First-principles data

amorphous In-Zn oxide (In:Zn = 1:5), Zn atom (bonded to 4 O; 3.59 Å from the defect) (the higher in coupling of 2 such) at an O vacancy holding one H (charge +1; as H on metal; the missing O was bonded to 2 In and 2 Zn; nearest metals Zn at 2.0 Å, Zn at 2.0 Å, In at 2.2 Å, In at 2.9 Å and Zn at 3.2 Å) | HSE06 on r2SCAN geometries (remark: such values missed their lab check; a learned potential made the glass) | ⁶⁷Zn NMR quadrupolar coupling parameter C_Q 9.1 MHz